Simulation summary

According to HSE06, eulytine-type Bi$_4$Ge$_3$O$_{12}$ (temperature: 300) has a lattice thermal cond. κ$_{latt}$ ∥ c (T = 300 K, HSE06, Boltzmann eq.) of 2.16 W m⁻¹ K⁻¹. In the lab, it shows a thermal conductivity of 2.59 W/(m K) (eulytine, single crystal, 300 K). At the HSE06 level, chalcopyrite ZnSiP$_2$ (temperature: 300) shows a lattice thermal cond. κ$_{latt}$ ∥ c (T = 300 K, HSE06, Boltzmann eq.) of 28.05 W m⁻¹ K⁻¹. At the HSE06 level, tetragonal ZrOS (space group P4/nmm, no. 129) (temperature: 300) shows a lattice thermal cond. κ$_{latt}$ ∥ c (T = 300 K, HSE06, Boltzmann eq.) of 11.30 W m⁻¹ K⁻¹. According to HSE06, chalcopyrite CuBS$_2$ (temperature: 300) has a lattice thermal cond. κ$_{latt}$ ∥ c (T = 300 K, HSE06, Boltzmann eq.) of 12.04 W m⁻¹ K⁻¹. According to HSE06, SrGe$_2$O$_5$ (space group Cmce, no. 64) (temperature: 300) has a lattice thermal cond. κ$_{latt}$ ∥ c (T = 300 K, HSE06, Boltzmann eq.) of 1.26 W m⁻¹ K⁻¹. According to HSE06, CuInSeS (space group Cc, no. 9) (temperature: 300) has a lattice thermal cond. κ$_{latt}$ ∥ c (T = 300 K, HSE06, Boltzmann eq.) of 6.17 W m⁻¹ K⁻¹. At the HSE06 level, PbNb$_2$O$_6$ (space group C2/c, no. 15) (temperature: 300) shows a lattice thermal cond. κ$_{latt}$ ∥ c (T = 300 K, HSE06, Boltzmann eq.) of 3.12 W m⁻¹ K⁻¹. According to HSE06, K$_2$SnTe$_5$ (space group I4/mcm, no. 140) (temperature: 300) has a lattice thermal cond. κ$_{latt}$ ∥ c (T = 300 K, HSE06, Boltzmann eq.) of 0.88 W m⁻¹ K⁻¹. According to HSE06, Ag2BeSnTe4 (space group I-42m) (temperature: 300) has a lattice thermal cond. κ$_{latt}$ ∥ c (T = 300 K, HSE06, Boltzmann eq.) of 1.80 W m⁻¹ K⁻¹. At the HSE06 level, Cu$_2$ZnSiTe$_2$S$_2$ (space group C2, no. 5) (temperature: 300) shows a lattice thermal cond. κ$_{latt}$ ∥ c (T = 300 K, HSE06, Boltzmann eq.) of 4.89 W m⁻¹ K⁻¹. According to HSE06, Zn$_2$SiO$_5$ (space group Imm2, no. 44) (temperature: 300) has a lattice thermal cond. κ$_{latt}$ ∥ c (T = 300 K, HSE06, Boltzmann eq.) of 10.00 W m⁻¹ K⁻¹. According to HSE06, ZnTe (space group F-43m) (temperature: 300) has a lattice thermal cond. κ$_{latt}$ ∥ c (T = 300 K, HSE06, Boltzmann eq.) of 17.38 W m⁻¹ K⁻¹. In the lab, it shows a thermal conductivity of 0.18 W/(cm K) (cubic, 300 K).